First-principles data

compound  space group  case  method  remark  result
clean Rh(111)  -  etch step CF4(g) → CF3 (on 1 Rh) + F (on 3 Rh) (CF4 breaking its C-F bond), surface area of 0.99 nm² per cell  RPBE//r2SCAN+rVV10  not checked against measurements; its electronic state is in doubt; r2SCAN+rVV10's magnetism here may be an artefact  Ea from the adsorbed state 2.09 eV; energy of the transition state relative to the isolated reactants 2.30 eV; reverse barrier 1.72 eV; overall activation energy, taken as the largest climb from any state to a later one 2.30 eV
zinc-blende AlAs  F-43m  O on As's site next to interstitial H, charge +2, Cs symmetry, local vibrational mode: the 5th highest of 7  DFT (r2SCAN)  -  ν_harm 433 cm⁻¹; harmonic wavenumber with deuterium substituted for the hydrogen atom of the defect 423 cm⁻¹; harmonic frequency ω with the defect oxygen atom labeled as ¹⁸O instead of ¹⁶O 427 cm⁻¹
H-terminated 4H-SiC(000-1) (one H per surface C atom)  -  etch step H(g) → H (on the site's own C), with the surface's Si-C (the named bond) parted, which frees CH4 (the first reaction of H• near the C-Si back bond of (*Si)CH3; once the site has reacted with 2 H2), simulation cell of 0.98 nm²  r2SCAN+rVV10  on the hexagonally stacked one of this polytype's two terraces; charges from the smooth valence density  net atomic charge of the reacting C in the TS from Bader analysis -0.39 e; net atomic charge of the reacting H in the TS from Bader analysis -0.12 e
reaction Ru(PhEt)(chd)* → Ru(chd)* + PhEt* on Ru(10-15) precovered with 5.9 O per nm²  -  1.69 nm² cell, PhEt: ethylbenzene, chd: 1,3-cyclohexadiene  harmonic transition-state theory on r2SCAN+rVV10//rev-vdW-DF2  the same calculation in rev-vdW-DF2 missed its lab check on clean surfaces' barriers; a bond is so stretched that an adsorbate may be little more than its pieces; the layer rearranges into a higher form than its reference, and a lower one may exist; the search may have missed a lower arrangement of the layer; may be too fast, as any rise to the separated fragments isn't counted  log10 of the forward rate constant in s⁻¹ at 200 °C 12.3; log10 of the forward rate constant in s⁻¹ at 300 °C 12.5; log10 of the forward rate constant in s⁻¹ at 400 °C 12.7
α-cristobalite SiO2(101) with a single-silanol density of 4.9 nm⁻²  -  reaction O-SiH2(NHtBu)* + HCOOH → O-SiH2(O2CH)* + tBuNH2 (co-reactant's ligand exchange; following O-H* + SiH2(NHtBu)2 → O-SiH2(NHtBu)* + tBuNH2; the grafted Si is bonded to one O of the surface), in-plane supercell area of 1.63 nm²  r2SCAN+rVV10  -  equilibrium length of the product's newly created Si-O bond 1.69 Å
Si2CN4  Aea2  interstitial Ar  DD-RSH-CAM  the carriers may be the host's own; a lower state may be missing; this method missed its lab check  max. stable charge state q 0.00 e
amorphous In-Ga-Zn oxide (In:Ga:Zn = 1:1:4)  -  O atom (bonded to 1 Ga and 3 Zn; 3.36 Å from the defect) at interstitial H (charge +1; as a hydroxyl; nearest metals Zn at 2.4 Å, Zn at 2.5 Å, Zn at 2.5 Å, Zn at 2.7 Å and In at 3.2 Å)  DFT (r2SCAN)  not checked against measurements; a learned potential made the glass; without the cell's charged background, about 0.2 eV higher per unit of positive charge; with the core hole its sign may differ  initial-state ΔBE(O 1s) vs. the O mean in the defect-free film 0.22 eV; initial-state O 1s core-level binding energy shift relative to the same atom in the defect-free structure 0.53 eV
zinc-blende CdTe  F-43m  vacancy of Te next to interstitial H, in its lowest form at each charge  hybrid DFT (HSE06)  not checked against measurements  ΔE^f (q = +1, EF = Ev, hydrostatic, ΔV/V0 = -1.5%) -3 meV; ΔE^f (q = +1, EF = Ev, hydrostatic, ΔV/V0 = +1.5%) -6 meV; formation energy shift for q = +1 at EF = EV under -2% in-plane biaxial strain on (001), energetically preferred orientation -41 meV; formation energy shift for q = +1 at EF = EV under +2% in-plane biaxial strain on (001), energetically preferred orientation 38 meV; strain-induced shift in formation energy for the lowest-energy defect orientation, uniaxial stress along [110], -1% strain, q = +1, EF = E_VBM -15 meV; strain-induced shift in formation energy for the lowest-energy defect orientation, uniaxial stress along [110], +1% strain, q = +1, EF = E_VBM 6 meV
cobalt disilicide (CoSi2)  Fm-3m  randomly distributed substitutional Ir on Co sites, concentration 36% on the cobalt sublattice, 12.1 per 100 sites overall  r2SCAN on PBEsol geometries  a cell changed shape, which a film might not allow  rough proportion of the projected density of states (PDOS) at the Fermi energy due to cobalt 52 %; rough proportion of the projected density of states (PDOS) at the Fermi energy due to silicon 24 %; rough proportion of the projected density of states (PDOS) at the Fermi energy due to iridium 24 %
splitting of Hf(CH2)* into Hf* and CH2* on Si-terminated HfSi(210), indexed with b < c < a  -  -  harmonic transition-state theory on RPBE//rev-vdW-DF2  -  log10 of the forward rate constant in s⁻¹ at 200 °C 0.5; log10 of the forward rate constant in s⁻¹ at 300 °C 2.5; log10 of the forward rate constant in s⁻¹ at 400 °C 3.9; log10 kb (s⁻¹ per site, unit coverages) at 300 °C 8.1
HfO2 on Si(001) with an interfacial SiO2 layer  -  Si atom (bonded to 1 O at 1.69 Å and 3 Si at 2.34 to 2.54 Å; 1.3 Å from the defect's centre; 0.5 Å into the Si from the Si/SiO2 interface at the channel's lower face) at an O vacancy (charge 0; 0.2 Å into the Si from the Si/SiO2 interface at the channel's lower face) in a stack  r2SCAN ΔSCF on HSE06 geometries  atoms' shifts narrowly missed their lab check; one small model of the interface; the frozen core made Si's shifts 12% too large in test molecules  Si 2p BE shift vs. the same atom without the defect -0.68 eV
HCl on Al/Ni-terminated NiAl(110) in the presence of preadsorbed hydrogen (12.8 × 10¹⁴ atoms/cm²)  -  in-plane cell area 0.94 nm²  optB88-vdW//rev-vdW-DF2  the same calculation in rev-vdW-DF2 missed its lab check on clean surfaces  ΔE_ads (negative for stable adsorption) -0.26 eV; change in adsorption energy relative to the clean surface (positive = weaker binding) 0.01 eV
zircon-type hafnium silicate  -  phosphorus-for-silicon substitution adjacent to a phosphorus-for-silicon substitution, charge +1, spin 1/2, about C1 symmetry, nucleus: P with 4 O at 1.54 Å, part of the defect, 3.47 Å from the atom with the most spin  hybrid DFT (HSE06)  this charge is never the stable one; the isotropic part lacks core polarization  A_iso(³¹P) -1.18 MHz; b(³¹P) (A∥ = a + 2b) 0.73 MHz
zinc oxide (ZnO)  -  molybdenum-for-zinc substitution, charge +3, spin 1/2, about Cs symmetry, nucleus: Mo with 5 O at 1.79 to 2.16 Å, part of the defect and with the most spin  PBEsol on HSE06 geometries  transition-metal guests' couplings missed their lab check; the orbital term is left out, and may be large  A_iso(⁹⁵Mo) 61.8 MHz; molybdenum-95 axial hyperfine coupling b (A∥ = a + 2b) 32.4 MHz
amorphous indium gallium oxide with an atomic In:Ga ratio of 1:1  -  Ga atom (bonded to 4 O; 3.72 Å from the defect) at interstitial H (charge -1; as H on metal; nearest metals In at 1.8 Å, In at 2.0 Å, Ga at 3.1 Å, Ga at 3.5 Å and Ga at 3.7 Å)  LAK on r2SCAN geometries  such values missed their lab check; a learned potential made the glass; usually not the lowest form at this charge  ⁷¹Ga quadrupolar coupling constant C_Q -14.7 MHz
interstitial Ga atom in the vicinity of the a-HfO2/a-In3GaZn2O8 interface  -  0.6 Å into the amorphous In3GaZn2O8 from interface 2, bonded to 6 O at charge +3  HISS  one site in one model; shallow levels aren't counted; includes a wider rearrangement of the stack  most stable charge state over the full EF range of the a-In3GaZn2O8 bandgap 3 e